Task: estimate the ωB97M-V/C-PCM//B3LYP-D4 with no outer waters result for the reaction [VO$_2$(OH)$_2$]⁻ + C$_6$H$_8$O$_7$ ⇌ [VO(C$_6$H$_5$O$_7$)(OH)(H$_2$O)]⁻ + H$_2$O in aqueous solution (ligand, in any protonation state: citrate) (remark: not checked against measurements, and ωB97M-V/SMD's mean absolute error on binding constants is 9.3 log units).
Answer: log10 of the equilibrium constant at 25 °C 4.7

Task: estimate the r²SCAN-D4/SMD//B3LYP-D4 with 12 explicit outer waters result for the aqueous-phase conversion of [Ge(OH)$_6$]²⁻ to [Ge(C$_2$H$_3$NO$_2$)(OH)$_4$]²⁻ with uptake of one C$_2$H$_5$NO$_2$ and release of 2 H$_2$O (ligand, in any protonation state: acetohydroxamate) (remark: not checked against measurements, and ωB97M-V/SMD's mean absolute error on binding constants is 2.5 log units).
Answer: log10 of the equilibrium constant at 25 °C 6.3

Task: estimate the PBE0-D3(BJ)/SMD//B3LYP-D4 with no outer waters result for the aqueous equilibrium [TaO(OH)3(H2O)2] + C5H9NO2 ⇌ [Ta(C5H9NO2)(OH)5] + H2O (ligand, in any protonation state: L-prolinate) (remark: not checked against measurements, and ωB97M-V/SMD's mean absolute error on binding constants is 9.3 log units).
Answer: log10 of the equilibrium constant at 25 °C 3.1

Q: What does r²SCAN-D4/SMD//B3LYP-D4 with no outer waters give for [Ru(OH)$_4$(H$_2$O)$_2$](aq) + C$_2$H$_5$NO$_2$ ⇌ [Ru(C$_2$H$_4$NO$_2$)(OH)$_3$(H$_2$O)](aq) + 2 H$_2$O (ligand, in any protonation state: glycinate) (remark: not checked against measurements, and ωB97M-V/SMD's mean absolute error on binding constants is 9.3 log units)?
A: The log10 of the equilibrium constant at 25 °C is 11.3.

Task: estimate the ωB97M-V/SMD//B3LYP-D4 with 12 explicit outer waters result for the complexation of aqueous [TeO(OH)$_2$(H$_2$O)$_2$] by C$_2$H$_5$NO$_2$ to form [TeO(C$_2$H$_5$NO$_2$)(OH)$_2$(H$_2$O)] with loss of H$_2$O (ligand, in any protonation state: glycinate) (remark: not checked against measurements, and ωB97M-V/SMD's mean absolute error on binding constants is 2.5 log units).
Answer: log10 of the equilibrium constant at 25 °C -1.8 and standard Gibbs energy of reaction at 25 °C 10.3 kJ/mol

Task: estimate the LC-ωPBE-D3(BJ)/SMD//B3LYP-D4 with no outer waters result for [Hf(OH)$_4$(H$_2$O)$_2$](aq) + C$_5$H$_9$NO$_4$ ⇌ [Hf(C$_5$H$_7$NO$_4$)(OH)$_2$(H$_2$O)$_2$](aq) + 2 H$_2$O (ligand, in any protonation state: L-glutamate) (remark: not checked against measurements, and ωB97M-V/SMD's mean absolute error on binding constants is 9.3 log units).
Answer: log10 of the equilibrium constant at 25 °C 9.5